Crystal & Space group & Functional & Remark & Result & measured \\
\hline
LiV3O8 & P21/m & DFT (PBEsol) & without LO-TO splitting & highest optical phonon frequency at Γ 1038 cm-1 & - \\
brownmillerite-type Ca₂Fe₂O₅ & - & vdW-DF-cx & - & heat of formation -2.21 eV per atom & formation enthalpy = -2130.1 kJ/mol (298 K) \\